First-principles data

* YSc<sub>3</sub>Ge<sub>8</sub> (C222, orthorhombic): HISS (remark: doubtful: it includes the strain energy of another functional's geometry) ΔE<sub>mix</sub> vs. I41/amd YGe<sub>2</sub> and I41/amd ScGe<sub>2</sub> 14.98 meV/atom
* YScGe<sub>4</sub> (P2/c, monoclinic): DFT-HSE06 (remark: doubtful: the cell and its end members may not have kept one structure) ΔE<sub>mix</sub> vs. I41/amd YGe<sub>2</sub> and I41/amd ScGe<sub>2</sub> 18.00 meV/atom
* Y3ScGe8 (C222): vdW-DF2 (remark: doubtful: it includes the strain energy of another functional's geometry) ΔE<sub>mix</sub> vs. I41/amd YGe<sub>2</sub> and I41/amd ScGe<sub>2</sub> 10.25 meV/atom